Calculations on orthorhombic Sr4Ir2Pt2CN3 in Fmmm, #69 with GGA-PBEsol (remark: doubtful: the cell and its end members may not have kept one structure) yield an energy of mixing from Sr2IrPtN2 and Sr2IrPtC2 in the Pmmm structure of -44.45 meV/atom. With r²SCAN, we obtain for Sc2ZrGa in P4/mmm (remark: doubtful) a Drude plasma energy (along c) of 2.672 eV. With GFN1-xTB (tight binding), we obtain for rhombohedral MgPb3Se3Te in R3m, #160 a volume of 28 Å³ per atom. With TM, we obtain for tetragonal CdPt5P in P4/mmm, #123 (lattice fixed to that of MgPt5P) a density of states within about 0.2 eV of the Fermi level of 0.437 states/eV per atom.